DFT results

DFT-HSE06 predicts that AlAu₂Zn (P6₃/mmc) has a calculated band gap of 0.0 eV.
DFT (LDA) gives CuSrAsF (P4/nmm) a density of states within about 0.2 eV of the Fermi level of 0.379 states/eV per atom.